crystal  symmetry  case  theory  remark  result
the reaction RhCp(CO)2* → Rh(CO)2* + (Cp)* on Rh(211) precovered with 7.9 O per nm²  -  1.78 nm² cell  optB88-vdW//rev-vdW-DF2  the same calculation in rev-vdW-DF2 missed its lab check on clean surfaces' barriers; the layer rearranges into a higher form than its reference, and a lower one may exist  transition-state energy relative to the gas-phase reactant -1.56 eV
H-terminated InN(0001)  -  reaction Ga(CH3)3(g) + H* → Ga(CH3)2* + CH4(g) (exchange with a surface group; the molecule's C atom bonds to the surface group's H atom, and the rest of the molecule stays on the surface) at a surface In atom, 0.75 ML H coverage, 1.30 nm² surface cell  transition-state theory on rev-vdW-DF2//r²SCAN+rVV10  not checked against measurements; the barrier may be largely the molecule's release from another site  log10 of the rate in s⁻¹ per unoccupied site for gas-phase reactant at 1 Torr crossing the barrier at 400 °C -3.1; log10 of the rate in s⁻¹ per unoccupied site for gas-phase reactant at 1 Torr crossing the barrier at 550 °C -2.5; log10 of the rate in s⁻¹ per unoccupied site for gas-phase reactant at 1 Torr crossing the barrier at 700 °C -2.2; log10 k$_{ads}$→TS (k in s⁻¹) at 400 °C 3.5; log10 k$_{ads}$→TS (k in s⁻¹) at 550 °C 5.0; log10 k$_{ads}$→TS (k in s⁻¹) at 700 °C 6.1
amorphous multicomponent oxide with In, Ga and Zn cations in a mole ratio of 1:3:2  -  Ga atom (bonded to 4 O; 2.30 Å from the defect) at an O vacancy with one H 3.9 Å away (charge -1; as H on metal; the missing O was bonded to 2 Ga and 1 Zn; the metals nearest to the vacant site are Zn at 1.2 Å, Ga at 1.8 Å, Ga at 2.2 Å, Zn at 3.1 Å and Zn at 3.6 Å)  LAK on r²SCAN geometries  such values missed their lab check; a learned potential made the glass; metals trap two of the electrons, and in HSE06 such forms are almost never as stable as charge +1; includes a lasting rearrangement of the glass  gallium-71 quadrupolar coupling C_Q 14.1 MHz
a-In-Ga-O (cation ratio In:Ga = 2:1)  -  In atom (bonded to 6 O and 1 H; to 6 O without the defect; 2.43 Å from the defect) at an O vacancy holding one H (charge -1; as H on metal; the missing O was bonded to 2 In and 1 Ga; nearest metals In at 1.6 Å, Ga at 1.8 Å, In at 2.2 Å, In at 3.5 Å and In at 3.5 Å)  r²SCAN  such values missed their lab check, which had only other elements; a learned potential made the glass; it may ionize in a larger cell; metals trap two of the electrons, and in HSE06 such forms are almost never as stable as charge +1; the sign means little, as η is near 1  ¹¹⁵In NMR quadrupolar coupling parameter C_Q -245 MHz; EFG tensor asymmetry 0.93
CH$_{3}$CHCH$_{2}$(a) → CH$_{2}$CHCH$_{2}$(a) + H(a) on the Al-terminated (10$\bar{1}$1) face of Ni$_{2}$Al$_{3}$  -  -  optB88-vdW//rev-vdW-DF2  the same calculation in rev-vdW-DF2 missed its lab check  activation barrier relative to the adsorbed reactant 1.02 eV; transition-state energy relative to the gas-phase reactant -0.61 eV
Y:HfO$_{2}$ in the antipolar Pbca phase, 6.25 cation% Y, with compensating V_O on 1.56% of O sites  -  film constrained in plane to the (111) net of the polar phase, biaxially strained by 0%, own lowest-energy orientation, alloy modeled by one Hf$_{30}$Y$_{2}$O$_{63}$ SQS  r²SCAN+rVV10  -  effective coordination number (ECN) of Y 6.9; average bond distance of Y to its bonded neighbors 2.284 Å; effective coordination number (ECN) of Hf 6.7; average bond distance of Hf to its bonded neighbors 2.128 Å; effective coordination number (ECN) of O 3.4; average bond distance of O to its bonded neighbors 2.133 Å
α-quartz SiO$_{2}$(0001) (9.7 geminal silanols nm⁻²)  -  those unreacted O-H bonds that were held in place (8 per cell) around the step O-H* + HfCl4 → O-HfCl3* + HCl, A$_{cell}$ = 1.4 nm²  finite-field PBEsol  not checked against measurements; each bond is taken as a local mode  total IR int. of their str. modes (before step, out-of-plane E-field) 9 km/mol
one rhodium atom substituting for nickel in the uppermost plane of the nickel-terminated (100) face of delta-Ni$_{2}$Si  -  indexed with b < a < c  BEEF-vdW on rescaled rev-vdW-DF2 geometries  the same calculation in rev-vdW-DF2 missed its lab check on pure metals; the clean slab may be magnetic; run without spin, though it may be magnetic  E$_{f}$(Rh_Ni) vs. solid Rh and FM bulk Ni -0.23 eV
ordered Hf$_{0.5}$Zr$_{0.5}$O$_{2}$  Pc  substitutional fluorine on the oxygen site adjacent to substitutional yttrium on the hafnium site, polar orthorhombic, layer-by-layer Hf/Zr ordering on (001), defect charge -1, total spin 1/2, O site (nearest neighbors: 1 Hf + 2 Zr, avg. 2.11 Å), defect point group ≈ C1  DD-PBE0 on HSE06 geometries  this charge is never the stable one  total spin population on the F atoms 0.01 electrons; total spin population on the Hf atoms 0.13 electrons; total spin population on the O atoms 0.30 electrons; total spin population on the Y atoms 0.00 electrons; total spin population on the Zr atoms 0.55 electrons
hydroxylated anatase TiO$_{2}$(001) surface (4.7 terminal OH/nm²)  -  surface O atom (bonded to Ti, and to Ti of the adsorbate; 0.4 Å above the adsorbate-free surface's top heavy atom) beside the adsorbed product of the step O-Ti(C5Me5)(OMe)2* + H2O → O-Ti(C5Me5)(OH)(OMe)* + MeOH (earlier: Ti(C5Me5)(OMe)3 binds at O-H and loses OMe as MeOH), 0.78 nm⁻² coverage  PBEsol ΔSCF on r²SCAN+rVV10 geometries  its lab check passed, but had no case like this; the real surface's full reconstruction is left out; the product may have lower forms  O 1s core ionization energy (relative to the vacuum level of the surface with no adsorbate, calibrated using one experimental peak) 535.52 eV; O 1s binding energy shift relative to the substrate peak -0.17 eV
ceria (ceric oxide)  -  oxygen vacancy, N↑ − N↓ equivalent to 0 μB at q = +2 and 1 μB at q = +1  DD-r²SCAN  such barriers missed their lab check, and real ones can be far lower  classical barrier to hole trapping by the defect in charge state +1, from configuration-coordinate curves 1.62 eV
diamond cubic Si  Fd-3m  interstitial Re, charge 0, spin 1/2, about D2 symmetry, nucleus: Si with 4 Si at 2.35 to 2.36 Å, 4.5 Å from the atom with the most spin, mean of 4 alike, the lower in axial coupling's size of 2 such  HSE  the isotropic part lacks core polarization  smallest-magnitude principal value of the ²⁹Si hyperfine tensor -11.1 MHz; ²⁹Si A-tensor principal component of second-largest magnitude -11.8 MHz; largest-magnitude principal value of the ²⁹Si hyperfine tensor -12.9 MHz